{"compound": "GaEt3 adsorbed on bare β-Ga2O3(010)", "system": "coverage 0.73 per nm², reacted: split into GaC4H10 (on O) and C2H5 (on Ga), 1 Ga-C bond opened", "method": "rev-vdW-DF2//r²SCAN+rVV10", "remark": "not checked against measurements; the surface is metastable, as it has a lower form; other products may be lower", "reactive adsorption energy from the gas (negative if exothermic) [eV]": -3.36}